Compound & Symmetry & Case & Functional & Remark & Result & experimental value \\
\hline
Pb$_2$HfTiO$_6$ & Fm$\bar{3}$m & - & r2SCANh & - & calculated energy band gap 3.62 eV & - \\
K$_4$CuCrS$_4$ & I222 & under biaxial strain of -1% in the (001) plane & PET-OMat-S (machine-learned potential) & - & average volume per atom 26.1 A^3/atom & - \\
ZrTi$_3$Si$_8$ & Pmm2 & - & RPBE & - & average volume per atom 15.3 A^3/atom & - \\
Ga$_2$PSb & P3m1 & - & MACE-MPA-0 (machine-learned potential) & without LO-TO splitting & top zone-centre optical mode 329 cm-1 & - \\
cubic BaF$_2$ & - & - & DFT (PBE) & - & lowest ω$_{opt}$(Γ) (< 0 if imaginary) 170.1 cm-1; average high-frequency dielectric constant 2.317; polarization-averaged long-wavelength refractive index 1.522; signed birefringence (n$_ε$ − n$_ω$) 0.000 & electronic permittivity = 2.16, refractive index = 1.458 (at 4000 nm) \\
NiV3O6F2 & Amm2 & - & PBE+U & - & lattice parameter a 12.27 Å; cell length b 6.257 Å; c 6.794 Å & - \\
CuAg$_3$O$_2$ & R$\bar{3}$m & - & hybrid DFT (HSE06) & - & calculated lowest direct band-gap energy E$_{dir}$ 1.252 eV & - \\
fluorite-type LaH$_2$ & Fm$\bar{3}$m & - & DFT (PBEsol) & - & elastic constant C$_{44}$ 47.51 GPa; ν$_{VRH}$ 0.290; longitudinal wave velocity of the polycrystalline aggregate 4.533 km s⁻¹; aggregate shear-wave velocity V$_S$ 2.463 km s⁻¹; Debye temperature from elastic constants 334.8 K & Debye temperature = 243 K \\
Ni$_6$In$_2$BiSb & Pmm2 & under biaxial strain of +0.5% in the (100) plane & DFT (r2SCAN) & - & DOS near E$_F$ (about ±0.2 eV) 0.556 states/eV per atom; strain energy 0.473 meV/atom; mean in-plane stress σ$_∥$ (positive = tensile) 0.946 GPa & - \\
Pb2Ga2Te5 & P-3m1 & - & DFT (LDA) & - & average volume per atom 28.5 A^3/atom & - \\
B2 CsCl & - & - & DFT (PBE) & - & calculated energy band gap 5.47 eV & band gap = 8.3 eV (CsCl type, mostly low-temperature values) \\
ScGaN$_2$ & R$\bar{3}$m & - & DFT (PBE) & - & average volume per atom 10.7 A^3/atom & - \\
MnFe$_2$Co$_4$Ni$_5$ & Pmmm & +1.2% strain applied along the [001] axis & vdW-DF & - & calculated energy band gap 0.00 eV & - \\
CdTa$_2$O$_6$ & P4$_2$/mnm & - & hybrid DFT (HSE06) & - & calculated energy band gap 4.21 eV & - \\
TiNb$_3$Co$_8$ & P$\bar{4}$m2 & - & DFT (PBEsol) & - & DOS near E$_F$ (about ±0.4 eV) 1.475 states/eV per atom & - \\
CaGe6N8 & Imm2 & - & DFT (PBEsol) & - & average volume per atom 13.6 A^3/atom & - \\
rock-salt GeSe & Fm-3m & - & hybrid DFT (HSE06) & - & calculated energy band gap 0.18 eV & GeSe (orthorhombic, Pnma): band gap = 1.16 eV \\
ordered Al0.125In0.125Ga0.75Sb0.75As0.25 & Imm2, No. 44 & uniaxially strained by -0.8% along [010] & PET-OMat-S+D3(BJ) (machine-learned potential) & - & strain energy 0.426 meV/atom; axial stress under uniaxial loading (tensile positive) -0.608 GPa & - \\
HfTa$_3$Si$_4$ & Pm & - & DFT (LDA) & - & DOS near E$_F$ (about ±0.2 eV) 0.463 states/eV per atom & - \\
HfSn3O8 & C222 & - & hybrid DFT (HSE06) & - & calculated lowest direct band-gap energy E$_{dir}$ 4.241 eV & - \\
HfTi$_7$Si$_8$ & Fmmm & under biaxial strain of +1% in the (100) plane & DFT (PBEsol) & - & average volume per atom 14.7 A^3/atom & - \\
HfZr$_3$O$_8$ & Pmm2 & under biaxial strain of -3% in the (001) plane & MACE-MPA-0+D3(BJ) (machine-learned potential) & - & strain energy 36.19 meV/atom; mean in-plane stress σ$_∥$ (positive = tensile) -17.48 GPa & - \\
SnSiO$_4$ & I$\bar{4}$ & - & HSE06@PBE & - & calculated lowest direct band-gap energy E$_{dir}$ 5.356 eV & - \\
Li$_2$CO$_3$ & C2/m & - & DFT (PBEsol) & - & conduction-band effective mass 1.66 mₑ & - \\